Simulation summary

## trigonal CaHf2P3 (P-3m1, No. 164)
r²SCAN results
400–700 nm absorption cross section per volume of a sphere in water in the small-particle limit: 11 μm²/μm³
700–1350 nm absorption cross section per volume of a sphere in water in the small-particle limit: 11 μm²/μm³